6H-SiC [P63mc], started as P63mc / PBE / computed bandgap energy 2.02 eV; vs experiment: band gap = 2.86 eV (α (mainly 6H), 298 K)